Compound & Space group & System & Method & Largest displacement of a host atom [Å] \\
\hline
delta-WN & P-6m2 & neutral C interstitial, 36-atom cell & r²SCAN & 0.675 \\
Al2 Ga1 In3 N6 & P3m1 & neutral fluorine in an interstitial position, periodic cell with 36 atoms & PBEsol & 1.104 \\
As1 B1 C2 & Pmm2 & neutral boron-site vacancy, biaxially strained by +1% in the (100) plane, cell of 32 atoms & PBEsol & 0.242 \\
Mn1 Te1 & P-3m1 & neutral manganese self-interstitial, periodic cell with 36 atoms & PBEsol & 0.166 \\
H1 Na1 & I4/mmm & neutral hydrogen self-interstitial, biaxially strained by +1% in the (001) plane, cell of 32 atoms & PBE & 0.768 \\
Bi1 Cl2 Cu1 S1 & Cmcm & neutral sulfur self-interstitial, periodic cell with 30 atoms & PBE+D3(BJ) & 1.083 \\
Se5 Te1 & P1 & neutral tellurium self-interstitial, periodic cell with 30 atoms & PBEsol & 2.605 \\
ordered Ge2.5Si0.5N4 & F-43m & neutral oxygen in an interstitial position, periodic cell with 28 atoms & PBE & 0.462 \\
beta-Ta2N & - & neutral hydrogen in an interstitial position, periodic cell with 27 atoms & PBEsol & 0.021 \\
ordered Sc0.25In0.75N & Pm-3m & neutral scandium self-interstitial, periodic cell with 32 atoms & PBEsol & 2.070 \\
Li2 O5 Si2 & Ccc2 & neutral oxygen self-interstitial, periodic cell with 36 atoms & PBEsol & 0.666 \\
kesterite Cu2ZnSnS4 & - & neutral tin self-interstitial, periodic cell with 32 atoms & PBE & 1.884 \\
hexagonal CdSe & - & neutral hydrogen in an interstitial position, periodic cell with 36 atoms & PBEsol & 0.539 \\
Ga3 Li1 & R-3m & neutral hydrogen in an interstitial position, biaxially strained by -1.6% in the (111) plane, cell of 36 atoms & PBE & 0.201 \\
argutite (GeO2) & - & neutral oxygen self-interstitial, biaxially strained by -2% in the (001) plane, cell of 24 atoms & PBE & 0.605 \\
2H-MoSe2 & - & neutral molybdenum self-interstitial, periodic cell with 24 atoms & PBE+D3(BJ) & 1.032 \\
ordered Mg0.5Zn0.5O & R-3m & neutral hydrogen in an interstitial position, periodic cell with 28 atoms & PBEsol & 0.223 \\
Al3 Ga2 In1 N6 & P3m1 & neutral aluminum self-interstitial, periodic cell with 48 atoms & PBE & 0.328 \\
CuAu-ordered InGaP2 & P-4m2 & neutral F interstitial, 32-atom cell & PBE & 0.111 \\
Al1 Ba3 Nb1 O7 & I4mm & neutral barium self-interstitial, periodic cell with 24 atoms & PBEsol & 0.556 \\
Ni3In2S2 & R-3m & neutral N interstitial, 28-atom cell & PBE & 0.388 \\
N3 Nb1 Ta5 & Cm & neutral tantalum self-interstitial, periodic cell with 27 atoms & r²SCAN & 1.794 \\
Ag1 Hf2 La1 O6 & Pmn2_1 & neutral oxygen self-interstitial, periodic cell with 40 atoms & PBE & 0.780 \\
In9 La2 Mg1 & P-3m1 & neutral magnesium self-interstitial, periodic cell with 36 atoms & r²SCAN & 0.489 \\
S2 Se1 & C2 & neutral selenium self-interstitial, periodic cell with 24 atoms & PBE+D3(BJ) & 1.571 \\
CsCaH3 & R-3m & neutral O interstitial, under -1% of biaxial strain in the (111) plane (on the ordered crystal's own axes), 45-atom cell & LDA & 1.074 \\
Mg3 N1 Zn1 & R-3m & neutral carbon in an interstitial position, periodic cell with 40 atoms & PBE & 0.117 \\
rutile IrO2 & - & neutral boron in an interstitial position, periodic cell with 24 atoms & PBE & 0.337 \\
Cd2Zn3S5 & Cm & neutral Zn interstitial, 30-atom cell & PBEsol & 0.125 \\
cubic Rb2TeBr6 & - & neutral bromine self-interstitial, periodic cell with 36 atoms & r²SCAN & 0.092 \\
Co3 S4 & I4_1/amd & neutral sulfur self-interstitial, periodic cell with 28 atoms & PBEsol & 1.312 \\
Nb5CN4 & I4/m & neutral O interstitial, 30-atom cell & PBEsol & 0.464 \\